DFT results

r2SCAN gives the (1 0 0) surface of tetragonal SrGaAlS₄ (P4/nbm) (11.0 Å thick film) an E_vac − E_VBM of 6.67 eV.
HSE03 gives the (0 0 1) surface of tetragonal SrSeO₄ (strontium selenate) (I4₁/a) (6.1 Å thick film) an E_vac − E_VBM of 8.25 eV.
TASK gives the (0 1 0) surface of monoclinic CsRbIn₂O₂ (Cm) (3.6 Å thick film) (remark: doubtful: the cells may differ in a second way, such as a distortion that only some of them made, so their differences needn't come from the stated change) an E_vac − E_VBM of 3.09 eV.
r2SCAN gives the (101̄0) surface of trigonal NaIrS₂ (P3̄m1) (12.6 Å thick film) an E_vac − E_VBM of 4.74 eV.
HSE06 gives the (112̄0) surface of trigonal RbK₅As₂ (P3m1) (14.4 Å thick film) an E_vac − E_VBM of 2.38 eV.
LDA predicts that the (112̄0) surface of trigonal Cd₂ZnS₂Te (P3m1) (4.1 Å thick film) has an E_vac − E_VBM of 5.95 eV.
vdW-DF2 predicts that a freestanding sheet of monoclinic Zr₂Sn₂S₇Se (Pm) (thickness of 2 layers) (remark: doubtful) has an E_vac − E_VBM of 6.73 eV.
HSE06 gives the (100) surface of CsRbPdSe2 (Imm2) (11.5 Å film) an E_vac − E_VBM of 2.69 eV.